Computed values

MnCd4S5 (R3m) (-2% (0001) biaxial strain) was studied in LDA, where its calculated E_gap equals 0.00 eV.

Al3GaIn4N8 (Cm) (-0.5% (001) biaxial strain) was studied in PW91, where its calculated E_gap equals 0.80 eV.

Within GGA-PBE, Ti3ZrSi3Ge (Pm) (-0.8% (001) biaxial strain) is found to have a calculated E_gap of 0.00 eV.

SnGe2N4 (Imma) (ε_biax = +2% in the (001) plane, all other strains zero) was studied in HSE06@PBE, where its calculated E_gap equals 1.40 eV.

Co9NbTa2 (P4/mmm) was studied in r²SCAN, where its calculated E_gap equals 0.00 eV.

Within LDA, Ti4CN2 (I4/mmm) (constrained to the Hf4CN2 lattice) is found to have a calculated E_gap of 0.00 eV.

SbGa4P3As2 (R3m) was studied in GGA-PBEsol, where its calculated E_gap equals 0.00 eV.

YSc3GaN5 (R3m) (on the lattice of YSc3InN5) was studied in HSEsol, where its calculated E_gap equals 1.36 eV.